DFT results

Crystal	Symmetry	Theory	Result	lab value
KTl3UO5	Cm, no. 8	DFT-r2SCAN	density 8.19 g/cm³; energy above competing phases 30 meV/atom; cohesive energy 4.66 eV/atom	-
BaPdH	Cmcm, no. 63	DFT-r2SCAN	density 5.77 g/cm³; cohesive energy 3.26 eV/atom; states at Fermi level 0.145 per eV per atom	-
Na8(O2)(PO4)2	C2/m, no. 12	DFT-r2SCAN	density 2.63 g/cm³; energy above competing phases 48 meV/atom; cohesive energy 4.28 eV/atom	-
RhPb	P6/mmm, no. 191	DFT-PBE	density 11.94 g/cm³; energy above competing phases -10 meV/atom; cohesive energy 4.40 eV/atom; states at Fermi level 0.36 per eV per atom	-
BaRh2Si2	I4/mmm, no. 139	DFT-PBE	density 6.41 g/cm³; energy above competing phases 19 meV/atom; cohesive energy 5.35 eV/atom; states at Fermi level 0.26 per eV per atom	-
ZnIn2Se4	I-4	DFT-r2SCAN	density 5.28 g/cm³; energy above competing phases -20 meV/atom; cohesive energy 3.10 eV/atom	density 5.36 g/cm³ (defect chalcopyrite, 298 K)
Y2O2(CN2)	P-3m1, no. 164	DFT-r2SCAN	density 4.26 g/cm³; energy above competing phases -66 meV/atom; cohesive energy 6.84 eV/atom	-
YPdPb	F-43m, no. 216	r2SCAN+rVV10	density 9.04 g/cm³; energy above competing phases 45 meV/atom; cohesive energy 4.74 eV/atom; states at Fermi level 1.00 per eV per atom	-
Tl2ZrS3	P21/m	r2SCAN+rVV10	density 6.53 g/cm³; energy above competing phases -19 meV/atom; cohesive energy 4.50 eV/atom	-
Pb4SF6	P-43m, no. 215	DFT-r2SCAN	density 7.44 g/cm³; energy above competing phases 96 meV/atom; cohesive energy 3.89 eV/atom	-
NpHg2Cd2	R-3m, no. 166	DFT-r2SCAN	density 11.75 g/cm³; energy above competing phases 28 meV/atom; cohesive energy 1.67 eV/atom; states at Fermi level 0.39 per eV per atom	-
CaAu2S2	I41/amd, no. 141	DFT-r2SCAN	density 7.41 g/cm³; energy above competing phases 82 meV/atom; cohesive energy 3.94 eV/atom	-
NaAgSc2O4	P63/mmc, no. 194	DFT-r2SCAN	density 4.66 g/cm³; energy above competing phases 1 meV/atom; cohesive energy 5.73 eV/atom	-
CaTiBr6	R3, no. 146	rev-vdW-DF2	density 3.84 g/cm³; energy above competing phases 25 meV/atom	-
ordered Hf0.5Zr0.5Ge2	P-1, no. 2	BEEF-vdW	density 8.42 g/cm³; states at Fermi level 0.24 per eV per atom	-
Ta5Ni6Sn6	P31m, no. 157	DFT-r2SCAN	density 11.03 g/cm³; energy above competing phases 113 meV/atom; cohesive energy 5.26 eV/atom; states at Fermi level 0.25 per eV per atom	-
Cs2BaW2O8	C2/c, no. 15	DFT-r2SCAN	density 5.72 g/cm³; energy above competing phases -1 meV/atom; cohesive energy 5.84 eV/atom	-
BaMg2Sb2	P-3m1, no. 164	r2SCAN+rVV10	density 4.44 g/cm³; energy above competing phases -112 meV/atom; cohesive energy 3.25 eV/atom	density 4.47 g/cm³ (Al2CaSi2 type, X-ray density)
LuOs2Si2	I4/mmm, no. 139	r2SCAN+rVV10	density 12.58 g/cm³; energy above competing phases -80 meV/atom; cohesive energy 7.01 eV/atom; states at Fermi level 0.53 per eV per atom	-
BiScGeTe4	P21/m	r2SCAN+rVV10	density 6.13 g/cm³; energy above competing phases 48 meV/atom; cohesive energy 3.54 eV/atom	-
NaLuS2	R-3m	DFT-r2SCAN	density 5.04 g/cm³; energy above competing phases -175 meV/atom; cohesive energy 4.93 eV/atom	-
ZrMoP	P-62m, no. 189	DFT-r2SCAN	density 7.57 g/cm³; energy above competing phases -35 meV/atom; cohesive energy 5.98 eV/atom; states at Fermi level 0.38 per eV per atom	-
HfGeTe	P4/nmm, no. 129	DFT-r2SCAN	density 9.78 g/cm³; energy above competing phases 32 meV/atom; cohesive energy 4.90 eV/atom; states at Fermi level 0.12 per eV per atom	density 9.88 g/cm³ (tetragonal, X-ray density)
Zn2CO4	Pnma, no. 62	DFT-r2SCAN	density 5.24 g/cm³; energy above competing phases 161 meV/atom; cohesive energy 4.56 eV/atom	-